| formula | symmetry | functional | remark | result |
|---|---|---|---|---|
| Na3Sc2(BO3)3 | R-3c, No. 167 | HSE06 | - | calculated E_gap 5.39 eV |
| LaCu4Si2 (lanthanum copper silicide) | Cmmm, No. 65 | r2SCAN | - | single-crystal elastic constant C11 222 GPa; single-crystal elastic constant C12 88.4 GPa; single-crystal elastic constant C13 49.9 GPa; single-crystal elastic constant C22 174 GPa; single-crystal elastic constant C23 85.9 GPa; single-crystal elastic constant C33 219 GPa |
| La2RhAl3 | R-3m | r2SCAN | - | modulus of rigidity (G) 44.8 GPa; Young's modulus E 114 GPa; Poisson ratio 0.28; crystal density 6.12 g/cm^3; inverse volume compressibility 85.2 GPa; universal anisotropic index 0.14 |
| Pd2InGe (palladium indium germanide) | P2_1/m, No. 11 | r2SCAN | - | Bader partial charge averaged over Pd sites -0.52 e; Bader partial charge averaged over In sites 0.64 e; Bader partial charge averaged over Ge sites 0.40 e |
| Sr5O4 (strontium oxide) | I4/m, No. 87 | r²SCAN + spin-orbit coupling | - | valence-band spin-splitting energy 0.00 meV; valence-band spin-splitting strength α_v 0.00 eV Å; conduction-band spin splitting 0.00 meV; linear spin-splitting coefficient of the conduction band 0.00 eV Å |
| 1T-CoSe2 | - | r²SCAN+rVV10 | - | average QTAIM atomic volume of Co 10.1 Å3; average QTAIM atomic volume of Se 21.6 Å3 |
| NaMgPO4 | Pnma, No. 62 | r2SCAN | - | zz component of the Na electric-field-gradient tensor in its principal axis system 1.45 ×10²¹ V/m²; asymmetry parameter of the electric field gradient at Na 0.29; abs(C_Q) for Na 3.64 MHz; highest nuclear quadrupole resonance frequency of sodium 1.85 MHz; zz component of the Mg electric-field-gradient tensor in its principal axis system 1.49 ×10²¹ V/m²; asymmetry parameter of the electric field gradient at Mg 0.56 |
| NbPd5Zn4 intermetallic | P4/mmm, No. 123 | r2SCAN | - | modulus of rigidity (G) 65.1 GPa; Young's modulus E 173 GPa; Poisson ratio 0.33; crystal density 10.3 g/cm^3; inverse volume compressibility 170 GPa; universal anisotropic index 1.0 |
| Ba2NiSn3 intermetallic | Fmmm, No. 69 | r2SCAN | - | single-crystal elastic constant C11 93.1 GPa; single-crystal elastic constant C12 17.2 GPa; single-crystal elastic constant C13 39.1 GPa; single-crystal elastic constant C22 63.5 GPa; single-crystal elastic constant C23 17.0 GPa; single-crystal elastic constant C33 95.2 GPa |
| Y3CoNi | C2/m | r2SCAN | - | modulus of rigidity (G) 22.7 GPa; Young's modulus E 60.0 GPa; Poisson ratio 0.32; crystal density 5.58 g/cm^3; inverse volume compressibility 55.8 GPa; universal anisotropic index 0.62 |
| Co4Pt5 | I4/mmm | r2SCAN | - | modulus of rigidity (G) 97.0 GPa; Young's modulus E 257 GPa; Poisson ratio 0.32; crystal density 16.5 g/cm^3; inverse volume compressibility 242 GPa; universal anisotropic index 0.62 |
| Y6GaSe3S2 | C2/m | r2SCAN | - | volume-normalized absorption cross section of a small nanosphere in water (400–700 nm) 25 μm²/μm³; volume-normalized absorption cross section of a small nanosphere in water (700–1350 nm) 15 μm²/μm³ |
| Sr2PtP2 (strontium platinum phosphide) | C2/m, No. 12 | r2SCAN | - | R at λ = 450 nm 32 %; R at λ = 550 nm 31 %; R at λ = 633 nm 35 %; R at λ = 650 nm 36 % |
| AgO | I41/a | r2SCAN | - | average QTAIM atomic volume of Ag 15.9 Å3; average QTAIM atomic volume of O 11.0 Å3 |
| BiAuOSe | P2_1, No. 4 | r2SCAN | - | m*_h (28° off [10−1]) 0.98 m0; m*_h,b 1.2 m0; m*_h (6° off [101]) 3.1 m0 |
| FeHf4S8 (iron hafnium sulfide) | C2/m, No. 12 | r2SCAN | - | number of 3d electrons per iron atom in filled states 6.6; centroid of the occupied Fe 3d PDOS (E_F = 0) -2.86 eV; number of 5d electrons per hafnium atom in filled states 2.7; number of 3p electrons per sulfur atom in filled states 4.6; centroid of the occupied S 3p PDOS (E_F = 0) -4.38 eV |
| BiSc6Se5 (bismuth scandium selenide) | C2/m, No. 12 | r2SCAN | metallic, and in good metals electrons carry most of the heat | electronic thermal conductivity κ_e at 300 K estimated using the Wiedemann-Franz law 9.6 W m⁻¹ K⁻¹; K/μ 1.87; longitudinal speed of sound 4.99 km/s; shear wave velocity 2.79 km/s; mean sound speed 3.11 km/s; T_Debye 333 K; minimum phonon thermal conductivity 0.76 W m⁻¹ K⁻¹ |
| Y3Mg3RhCuGa | P-6, No. 174 | r2SCAN | - | real part of the dielectric constant at a wavelength of 633 nm -4.1; ε″(633 nm) 21 |
| YAsS | I4/mmm | r2SCAN | - | spectral extent of optical hyperbolicity 1.90 eV; average interband dielectric loss factor ε″ over the 800–2500 nm band 5.3 |
| SrFe6Ge6 | P6/mmm | r2SCAN | - | interband part of Im ε(ω) at a photon energy of 0.5 eV 56; interband part of Im ε(ω) at a photon energy of 0.75 eV 49; interband part of Im ε(ω) at a photon energy of 1 eV 35; interband part of Im ε(ω) at a photon energy of 1.25 eV 30; interband part of Im ε(ω) at a photon energy of 1.5 eV 25; interband part of Im ε(ω) at a photon energy of 2 eV 20 |
| Cs2Ba3Cu2Sb2S10 | C2/m | r²SCAN+rVV10 | - | zz component of the Cs electric-field-gradient tensor in its principal axis system -5.05 ×10²¹ V/m²; asymmetry parameter of the electric field gradient at Cs 0.27; abs(C_Q) for Cs 0.419 MHz; highest nuclear quadrupole resonance frequency of cesium 0.089 MHz; zz component of the Cu electric-field-gradient tensor in its principal axis system -2.54 ×10²¹ V/m²; asymmetry parameter of the electric field gradient at Cu 0.98 |
| SrPd3Hf4O12 | Im-3 | r²SCAN + spin-orbit coupling | - | valence-band spin-splitting energy 0.00 meV; valence-band spin-splitting strength α_v 0.00 eV Å; conduction-band split-off energy 0.019 eV; conduction-band spin splitting 0.00 meV; linear spin-splitting coefficient of the conduction band 0.00 eV Å |
| Cs2SbAs2 | Fmmm, No. 69 | r²SCAN+rVV10 | - | number of 4s electrons per arsenic atom in filled states 1.7; centroid of the occupied As 4s PDOS (E_VBM = 0) -10.78 eV; number of 4p electrons per arsenic atom in filled states 3.8; centroid of the occupied As 4p PDOS (E_VBM = 0) -2.72 eV |
| Ca2Sb2S5 | P21/c | r²SCAN+rVV10 | - | average QTAIM atomic volume of Ca 13.6 Å3; average QTAIM atomic volume of Sb 24.5 Å3; average QTAIM atomic volume of S 29.9 Å3 |